{"formula": "a single Al adatom on Mo(110)", "case": "unreacted with the surface", "xc": "RPBE", "remark": "the same calculation in r2SCAN+rVV10 missed its lab check", "adsorption energy relative to the isolated gas-phase atom (positive = exothermic) [eV]": 3.54}